{"compound": "LaNiPdSn2", "space_group": "P4/nmm, #129", "method": "r2SCAN meta-GGA", "average partial charge on lanthanum by Bader partitioning [e]": 1.55, "average partial charge on nickel by Bader partitioning [e]": -0.67, "average partial charge on palladium by Bader partitioning [e]": -0.78, "average partial charge on tin by Bader partitioning [e]": -0.05}
{"compound": "La3Sc", "space_group": "I4/mmm, #139", "method": "r2SCAN meta-GGA", "spectral reflectance R(λ) at 450 nm [%]": 69, "spectral reflectance R(λ) at 550 nm [%]": 71, "spectral reflectance R(λ) at 633 nm [%]": 71, "spectral reflectance R(λ) at 650 nm [%]": 71}